First-principles data

CaAt2 in No. 164, +2% biaxial strain in the (0001) plane
functional: PET-MAD-S 1.6+D3(BJ) (machine-learned potential)
energy relative to the unstrained cell: 2.507 meV/atom
mean in-plane stress, positive in tension: 0.459 GPa

ZnBi2 in P-3m1, +5.4% shear strain between [1-100] and [0001]
functional: PET-OMat-S (machine-learned potential)
remark: doubtful: it relaxed to a cell whose proportions differ from the given one's by over 8%
energy relative to the unstrained cell: 1.143 meV/atom
shear stress: 0.610 GPa

In7Te10 in No. 155, +1.5% biaxial strain in the (0001) plane
functional: r²SCAN
energy relative to the unstrained cell: 1.379 meV/atom
mean in-plane stress, positive in tension: 0.400 GPa

CaCoRuGe2 in No. 119, +2.4% uniaxial strain along [001]
functional: MACE-MPA-0 (machine-learned potential)
energy relative to the unstrained cell: 2.645 meV/atom
uniaxial stress, positive in tension: 2.026 GPa

stannite-type Cu2ZnSiTe4, +2.4% biaxial strain in the (001) plane
functional: optB88-vdW
energy relative to the unstrained cell: 5.822 meV/atom
mean in-plane stress, positive in tension: 1.306 GPa

TiPt2Al4 in No. 166, +1.5% biaxial strain in the (11-20) plane, other dimensions held
functional: SevenNet-l3i5 (machine-learned potential)
energy relative to the unstrained cell: 6.866 meV/atom
mean in-plane stress, positive in tension: 4.442 GPa

Sc6S2OSe6 in No. 44, -3.6% biaxial strain in the (001) plane, other dimensions held
functional: PET-MAD-S 1.6 (machine-learned potential)
energy relative to the unstrained cell: 10.86 meV/atom
mean in-plane stress, positive in tension: -1.745 GPa

In8AlGaP6Sb4 in No. 5, +3% shear strain between [100] and [010]
functional: GGA-PBEsol
energy relative to the unstrained cell: 2.683 meV/atom
shear stress: 1.036 GPa

InAl4P4Sb in No. 160, +1% biaxial strain in the (0001) plane
functional: PET-OMAD-S (machine-learned potential)
energy relative to the unstrained cell: 2.092 meV/atom
mean in-plane stress, positive in tension: 1.415 GPa

α-Ga4GeO8 in C2/m, +3% uniaxial strain along [010]
functional: r²SCAN
energy relative to the unstrained cell: 8.530 meV/atom
uniaxial stress, positive in tension: 8.355 GPa

MgZnSe2 in No. 187, +3% uniaxial strain along [0001], other dimensions held
functional: GGA-PBEsol
energy relative to the unstrained cell: 4.182 meV/atom
uniaxial stress, positive in tension: 1.920 GPa

Mg6Si2NF in No. 225, +1.6% biaxial strain in the (111) plane, other dimensions held
functional: GGA-PBEsol
energy relative to the unstrained cell: 4.168 meV/atom
mean in-plane stress, positive in tension: 2.586 GPa

In3Al2PSb4 in No. 5, -1.5% biaxial strain in the (001) plane
functional: PET-OMAD-S (machine-learned potential)
energy relative to the unstrained cell: 3.302 meV/atom
mean in-plane stress, positive in tension: -1.197 GPa

Sn4GeS4Se6 in P3m1, +1.2% uniaxial strain along [0001]
functional: MACE-MPA-0+D3(BJ) (machine-learned potential)
energy relative to the unstrained cell: 0.340 meV/atom
uniaxial stress, positive in tension: 0.377 GPa

Cs2ScI5 in No. 123, -1.5% uniaxial strain along [001]
functional: MS-PBEl
energy relative to the unstrained cell: 1.075 meV/atom
uniaxial stress, positive in tension: -0.387 GPa

In5As3S3 in Pmm2, +2.4% biaxial strain in the (010) plane
functional: r²SCAN
energy relative to the unstrained cell: 8.092 meV/atom
mean in-plane stress, positive in tension: 1.889 GPa